Ca$_2$SnO$_4$ in Cmce, no. 64 by HSE06, of the electrons alone, at long wavelengths => birefringence magnitude 0.033, refractive index (RI) 1.853